{"formula": "Rb4P3Br3", "sg": "Cm", "xc": "DFT-PBE", "remark": "doubtful", "hole mass (harmonic mean over directions) [m_e]": 3.040}
{"formula": "PbMg4SeTe4", "sg": "R3m", "xc": "DFT (LDA)", "remark": "doubtful", "hole mass (harmonic mean over directions) [m_e]": 0.945}
{"formula": "ordered WSe0.25Te1.75", "sg": "Pm", "xc": "LDA+SOC", "density of states within about 0.4 eV of the Fermi level [states/eV per atom]": 0.303}
{"formula": "MgZn3Se4", "sg": "R-3m", "xc": "PBE+D3(BJ)", "remark": "doubtful", "density of states within about 0.2 eV of the Fermi level [states/eV per atom]": 0.174}
{"formula": "RuCoIrPtSi8", "sg": "Pmm2", "case": "+1.2% biaxial strain in the (001) plane", "xc": "DFT-PBE", "volume [Å³ per atom]": 15.0}
{"formula": "SnVGe2", "sg": "P-4m2", "xc": "PW91", "magnetic moment [μB per atom]": 0.24}
{"formula": "CaFeF4", "sg": "I4/mcm", "case": "+2.4% biaxial strain in the (001) plane, other dimensions held", "xc": "DFT-PBEsol", "mean distance to the nearest neighbour [Å]": 2.038, "shortest distance from Fe to its first shell of neighbours [Å]": 1.970, "longest distance from Fe to its first shell of neighbours [Å]": 1.970}
{"formula": "ordered Si0.1Ge0.9", "sg": "Imm2", "xc": "DFT (LDA)", "calculated smallest direct gap [eV]": 0.260}
{"formula": "ordered Sn0.5Ge0.5Se", "sg": "Pm", "case": "+1.2% shear strain between [001] and [010]", "xc": "DFT-PBEsol", "mean distance to the nearest neighbour [Å]": 2.698, "shortest distance from Se to its first shell of neighbours [Å]": 2.620, "longest distance from Se to its first shell of neighbours [Å]": 3.245}
{"formula": "Ba3Ti2SnO9", "sg": "Cmmm", "xc": "DFT-r2SCAN", "volume [Å³ per atom]": 13.2}
{"formula": "MgScGaO4", "sg": "Imma", "xc": "DFT-PBEsol", "bulk modulus [GPa]": 162}
{"formula": "Fe2Co3Cu3", "sg": "P4mm", "xc": "DFT (LDA)", "density of states within about 0.2 eV of the Fermi level [states/eV per atom]": 0.842, "spin polarisation near the Fermi level [%]": -51.19, "largest spin moment on one atom [μB]": 2.551}